Task: estimate the LAK on r2SCAN geometries result for an O atom (bonded to 1 In, 1 Ga and 1 Zn; 4.00 Å from the defect) at an O vacancy (charge 0; the missing O was bonded to 2 In and 2 Zn; nearest metals Zn at 1.7 Å, In at 1.9 Å, In at 2.1 Å, Zn at 2.6 Å and Zn at 3.2 Å) in amorphous InGaZnO4 quenched at 270 K/ps (remark: such values missed their lab check; a learned potential made the glass).
Answer: nuclear quadrupole coupling constant C_Q of ¹⁷O 4.50 MHz